First-principles data

crystal, case, functional, remark, result
short-circuited Pd(110)/wurtzite Al0.67Sc0.33N(0001)/Pd(110) capacitor, "tFE = 8 cation layers, ordered alloy (minority-cation zigzag chains), Pd (fcc) strained to the FE, abrupt interfaces, single domain", r²SCAN+rVV10, not checked against measurements, "lower principal misfit strain in the electrode fitted to the film (+ tensile, − compressive) -5.6 %; higher principal epitaxial strain of the electrode on the film (tensile positive) 2.2 %"
abstraction reaction In(CH3)3 + O → In(CH2)(CH3)2 + OH in the gas phase, -, transition-state theory with Eckart tunneling on ωB97M-V//ωB97X-D3(BJ), "in ωB97M-V at 300 °C it's limited by collisions, so only an upper bound; overstated, as the saddle lies below the reactants; the pair may be trapped as a complex", log10 of the bimolecular rate constant in cm³/(molecule·s) at 100 °C (high-pressure limit) -9.2; log10 of the bimolecular rate constant in cm³/(molecule·s) at 200 °C (high-pressure limit) -9.2; log10 of the bimolecular rate constant in cm³/(molecule·s) at 300 °C (high-pressure limit) -9.2; log10 of the bimolecular rate constant in cm³/(molecule·s) at 400 °C (high-pressure limit) -9.1
GaN(0001) at θ(Cl) = 0.75 ML with respect to top-layer Ga, "etch step *GaCl2 + *N + HF(g) + HF(g) → *GaCl2-F + *N-H + HF(g), where F is shared with Ga and Ga (HF splitting its H-F bond over GaCl2 and N, with a second HF as the proton's relay), A = 1.05 nm² per surface cell", RPBE//r²SCAN+rVV10, not checked against measurements; other bonds change too; the polar slab has an unscreened field; the product isn't quite the equation's, "energy change of reaction, separated reactants to products after desorption 1.51 eV; reaction energy before product desorption, relative to the separated reactants 1.89 eV"
gas-phase dissociative electron attachment e⁻ + Pt(OH)(Me-amd) → Pt(Me-amd) + OH⁻, "Me-amd: N,N'-dimethylacetamidinato", ωB97M-V//ωB97X-D3(BJ), not checked against measurements, reaction threshold energy from thermochemistry at 0 K 2.40 eV
bare (111)-oriented copper surface, "surface Cu atom (bonded to 9 Cu, and to Cu of the adsorbate; level with the adsorbate-free surface's top heavy atom; one of 3 alike) beside the adsorbed product of the step Cu(acac)2 → Cu(acac)* + acac*, adsorption density 1.14 nm⁻²", RPBE ΔSCF on r²SCAN+rVV10 geometries, "its lab check passed, but had no case like this; the product may have lower forms", "Cu 2p3/2 core-level binding energy (CLBE, Fermi-level reference, aligned to one measured peak) 932.63 eV; Cu 2p3/2 binding energy shift relative to the substrate peak -0.18 eV"
a single Nb adatom on Ta(110), -, r²SCAN+rVV10, this method missed its lab check on metal adatoms; functionals disagree on its spin, energy of adsorption from the free atom (negative for stable adsorption) -5.845 eV
a-InGaZnO (In:Ga:Zn = 1:3:6), "Ga atom (with a share of the trapped electrons; neighbours O at 1.88, 1.90 and 1.94 Å; nearest metal Zn at 2.53 Å; 1.61 Å from the defect) at an O vacancy (charge 0; the missing O was bonded to 1 Ga and 3 Zn; nearest metals Ga at 1.6 Å, Zn at 1.6 Å, Zn at 2.1 Å, Zn at 2.4 Å and Ga at 3.4 Å)", r²SCAN, such values missed their lab check; a learned potential made the glass, NQCC C_Q for Ga-71 -11.2 MHz; quadrupole asymmetry parameter η 0.38
amorphous-phase La2Hf2O7, "reaction La-O + NH3 → La-NH2 + H-O of one molecule with one La-O bond, one scissile bond of 2.43 Å picked for a low-energy TS, attacked La centre bearing 5 O, departing O bearing 1 Hf and 2 La at 118° and 129° to the scissile bond", transition-state theory on r²SCAN+rVV10, not checked against measurements; a learned potential made the glass; other bonds change too; may be several orders of magnitude too high; the search is unsure in glasses with a metal; the attacked bond doesn't fully break; no tunnelling or back reaction, "log10 of the reaction rate constant k in s⁻¹ at 25 °C, starting from the molecular precursor state beside the bond 10.7; log₁₀ of the pseudo-first-order rate constant per bond in s⁻¹, in equilibrium with gas at 1 bar and 25 °C 2.7"
α-cristobalite SiO2(101) with 4.9 single silanols per nm², "band of the antisymmetric N-C stretch of CH2 bonded to C and N (mixed with the rock of CH3 bonded to C; rock of CH2 bonded to C and N; one mode per cell) at the reacting site after the step O-SiMe3* + SiH2(NEt2)2 → O-SiH2(NEt2)* + SiMe3(NEt2) (earlier: SiMe3(NMe2) binds at O-H and loses NMe2 as HNMe2), 1.6 nm² cell", r²SCAN+rVV10, such values missed their lab check in r2SCAN+rVV10; the product may have lower forms, harmonic vibrational wavenumber ν̃ 1168 cm^-1
bare anatase TiO2(101), "surface Ti atom (bonded to 5 O, and to F of the adsorbate; 0.5 Å below the adsorbate-free surface's top heavy atom; one of 2 alike) beside reacted NF3 (split into NO (with O from the slab, with no bond to the surface) and 3 × F (on Ti)), coverage 0.86 per nm²", HSE06 ΔSCF on r²SCAN+rVV10 geometries, "its lab check passed, but had no case like this; its calibration, in a metal, may not carry over; other products may be lower; less sure for a transition metal in a compound", BE(Ti 2p3/2) relative to E_vac of the surface prior to adsorption (single-line experimental calibration) 463.96 eV
gas-phase protolysis Ir(CH2CHCHCH2)Cp + HCOOH → Ir(CH2CHCHCH2)(HCOO) + CpH, -, transition-state theory with Eckart tunneling on r²SCAN-D4//ωB97X-D3(BJ), the same calculation in ωB97M-V missed its lab check on rates, log10 of the bimolecular rate constant in cm³/(molecule·s) at 100 °C (high-pressure limit) -29.1; log10 of the bimolecular rate constant in cm³/(molecule·s) at 200 °C (high-pressure limit) -26.0; log10 of the bimolecular rate constant in cm³/(molecule·s) at 300 °C (high-pressure limit) -23.9; log10 of the bimolecular rate constant in cm³/(molecule·s) at 400 °C (high-pressure limit) -22.5
water attack on cluster-modeled SiCN (SiF3-NHCH3) with Si-N bond rupture in aqueous solution, "extra explicit H2O: 3, medium: pure water, mechanism: associative", r²SCAN-D4/SMD//B3LYP-D4, this method missed its lab check; a structure keeps a stray imaginary mode, free energy of the hydrogen-transfer transition state TS2 with respect to the isolated reactants at 25 °C 4.8 kJ mol⁻¹